When ZnPdF6 (R-3) (reaction: release_F2) is calculated with the RPA on a reaction (on r2SCAN's orbitals), the energy required to liberate one F2 molecule at the RPA level is 2.40 eV per molecule.

We ran the RPA on a reaction (on r2SCAN's orbitals) on MgCrF6 (No. 148) (reaction: release_F2) and found that its energy required to liberate one F2 molecule at the RPA level is 1.53 eV per molecule.